Compound; Space group; System; Functional; Remark; Result; experimental value
TaMo₁₀; #12; -; HSE06; -; density of states within about 0.4 eV of the Fermi level 0.413 states/eV per atom; -
Mn3SnN; Pm-3m; -; HSE06; -; largest spin moment on one atom 3.065 μB; Mn3SnN (T1 tetragonal (c/a > 1)): ordered moment = 3.5 μB (for Mn, Mn(III) site, approximate, preliminary data, neutron diffraction)
ZrMo2O8; C2/m; Ta substituting for Mo, 1 in 8; DD-RSH-CAM; -; "net spin moment of the cell 1 μB; largest spin moment on one atom 0.865 μB"; -
Ti₂Mo₃Si₄; #14; As incorporated on the Si sublattice (next to 4 Mo, 1 Si and 4 Ti), 1 out of 16; vdW-DF2; doubtful: it includes the strain energy of another functional's geometry; substitution energy 0.76 eV; -